Simulation summary

We ran r2SCAN+rVV10 shifted to the HSE06 gap on TbSeBr in Pmmn (remark: 4f levels left out) and found that its onset of direct absorption at 1 per μm is 3.76 eV, its calculated onset above band gap is 0.58 eV, its onset of direct absorption at 10 per μm is 3.83 eV, its direct absorption at 589 nm is 0.00 per μm and its efficiency of an ideal solar cell 0.5 μm thick by direct absorption is 0.6 %. When magnesium sulphide in Pmmn is calculated with r2SCAN shifted to the HSE06 gap, the onset of direct absorption at 1 per μm is 4.54 eV, the calculated onset above band gap is 0.10 eV, the onset of direct absorption at 10 per μm is 5.34 eV, the direct absorption at 589 nm is 0.00 per μm and the efficiency of an ideal solar cell 0.5 μm thick by direct absorption is 0.0 %.